Calculated properties

Zr$_2$Pd$_8$Si [Immm, no. 71]; r2SCAN; nearest neighbours (Pd–Si) 2.30 Å; nearest neighbours (Pd–Pd) 2.76 Å; nearest neighbours (Zr–Pd) 2.78 Å
Gd$_3$MgAlS$_7$ [P6$_3$, no. 173]; r2SCAN; Curie Weiss temperature -6.7 K
Ta$_6$W [R$\bar{3}$, no. 148]; r2SCAN; field gradient Vzz (Ta) -4.09 ×10²¹ V/m²; field gradient's asymmetry (Ta) 0.21; quadrupole coupling size (Ta) 313 MHz; highest NQR line (Ta) 66.8 MHz; field gradient Vzz (W) -2.24 ×10²¹ V/m²; field gradient's asymmetry (W) 0.00
K2TiW3O12 [R-3m]; r2SCAN; mean Bader charge (K) 0.93 e; mean Bader charge (Ti) 2.40 e; mean Bader charge (W) 3.19 e; mean Bader charge (O) -1.15 e
Sr$_3$Mn$_2$VO$_9$ [P2/c, no. 13]; r2SCAN+U; electron effective mass 0.65 m_e
ScCuIn$_2$ [I4/mmm, no. 139]; r2SCAN; formation energy -0.38 eV/atom
K$_2$EuF$_6$ [Immm, no. 71]; r2SCAN; effective density of valence states at 300 K 9.5e+20 per cm³; distance to the next valence band of its spin 0.00 eV; distance to the valence top of the other spin 0.16 eV
YNpO$_4$(OH)$_2$ [P$\bar{1}$, no. 2]; r2SCAN; distance to the next conduction band 0.63 eV; hole mass 2.8 m_e; hole density of states mass 5.0 m_e; effective density of valence states at 300 K 2.8e+20 per cm³; distance to the next valence band 0.43 eV
Rb2Cu2PdBr6 [C2/m]; r2SCAN + SOC; valence spin splitting 0.00 meV; valence spin splitting coefficient α 0.00 eV Å; conduction spin splitting 0.00 meV; conduction spin splitting coefficient α 0.00 eV Å
Cs2TcBr5F [I4mm]; r2SCAN+rVV10 shifted to the HSE06 gap; refractive index at long wavelengths 1.93; electronic permittivity 3.71; refractive index at 589 nm 2.02; birefringence at long wavelengths 0.123; birefringence at 589 nm 0.167; Abbe number 11
Zn$_2$MnSbO$_6$ [P2$_1$/m, no. 11]; r2SCAN+U shifted to the HSE06 gap; computed onset above band gap 0.65 eV; onset of direct absorption at 10 per μm 3.80 eV; direct absorption at 589 nm 0.00 per μm; efficiency of an ideal solar cell 0.5 μm thick by direct absorption 4.5 %
ZnMnO$_3$ [C2/m, no. 12]; r2SCAN+U; mean Bader charge (Zn) 1.39 e; mean Bader charge (Mn) 2.00 e; mean Bader charge (O) -1.13 e
CoRu$_3$As$_8$ [P2/m, no. 10]; r2SCAN; elastic constant (C44) 77.9 GPa; elastic constant (C55) 145 GPa; elastic constant (C66) 142 GPa; elastic constant (C15) -5.4 GPa; elastic constant (C25) 0.2 GPa; elastic constant (C35) 5.9 GPa
Rb2Mg(TeO3)2 [R-3m]; r2SCAN; electrons per atom (filled shells, O 2p) 5.1; band centre from the valence band top (filled shells, O 2p) -1.86 eV
Au$_6$Zn$_5$Sn [P2/m, no. 10]; r2SCAN; states at the Fermi level 0.25 per eV per atom
MgRuIrO$_6$ [P$\bar{3}$1c, no. 163]; r2SCAN; log moment slope with log volume 1.65; hydrostatic bulk modulus 219 GPa